DFT results

Hf(OMe)4 adsorbed on Ru(0001), with a full layer of H in fcc hollows, 0.99 intact molecules per nm²
functional: r²SCAN+rVV10
shortest non-bonded adsorbate Hf to surface H distance: 2.95 Å
largest change in Hf-O bond length on adsorption: 0.017 Å